When a free-standing ZrO2 slab (parent phase: polar orthorhombic Pca21, orientation: (111), cation layers: 3) (polar axis along c, bare slab, optimized in-plane lattice constants, areas and face labels from the as-cut cell and its polarization) is calculated with r2SCAN+rVV10 (remark: not checked against measurements; the film left that phase as it relaxed, and what it became depends on the search), the average bond distance in metal layer 1 counting from the positively polarised surface is 2.157 angstrom, the average bond distance in metal layer 2 counting from the positively polarised surface is 2.142 angstrom and the average bond distance in metal layer 3 counting from the positively polarised surface is 2.157 angstrom.

When a free-standing (001) film of 6 cation layers cut from polar orthorhombic (Pca21) Hf0.5Zr0.5O2 (polar axis c, Hf and Zr in alternate planes, with 3 H2O taken up on each face and 1 × (H⁺ taken off on the positive face and H⁺ added on the negative face) per 26 Å² cell) is calculated with r2SCAN+rVV10 (remark: not checked against measurements), the average bond distance in metal layer 1 counting from the positively polarised surface is 2.136 angstrom, the average bond distance in metal layer 2 counting from the positively polarised surface is 2.141 angstrom, the average bond distance in metal layer 3 counting from the positively polarised surface is 2.140 angstrom, the average bond distance in metal layer 4 counting from the positively polarised surface is 2.140 angstrom, the average bond distance in metal layer 5 counting from the positively polarised surface is 2.141 angstrom and the average bond distance in metal layer 6 counting from the positively polarised surface is 2.136 angstrom.

When an m-HfO2 (011) slab in vacuum (P21/c, 8 cation layers) (ε∥ = -3% (biaxial), no surface passivation) is calculated with r2SCAN+rVV10 (remark: not checked against measurements), the average nearest-neighbour bond length in cation plane 1 counted inwards from the surface (mean of upper and lower faces) is 2.051 angstrom, the average nearest-neighbour bond length in cation plane 2 counted inwards from the surface (mean of upper and lower faces) is 2.095 angstrom, the average nearest-neighbour bond length in cation plane 3 counted inwards from the surface (mean of upper and lower faces) is 2.112 angstrom and the average nearest-neighbour bond length in cation plane 4 counted inwards from the surface (mean of upper and lower faces) is 2.109 angstrom.

We ran r2SCAN+rVV10 on a free-standing (100) film of 7 cation layers cut from body-centred tetragonal (P42/mnm) AlN (indexed with a = 5.3 Å, b = 5.3 Å, c = 3.1 Å, no adsorbates) (remark: not checked against measurements) and found that its average nearest-neighbour bond length in cation plane 1 counted inwards from the surface (mean of upper and lower faces) is 1.831 angstrom, its average nearest-neighbour bond length in cation plane 2 counted inwards from the surface (mean of upper and lower faces) is 1.874 angstrom, its average nearest-neighbour bond length in cation plane 3 counted inwards from the surface (mean of upper and lower faces) is 1.880 angstrom and its average nearest-neighbour bond length in cation plane 4 counted inwards from the surface (mean of upper and lower faces) is 1.881 angstrom.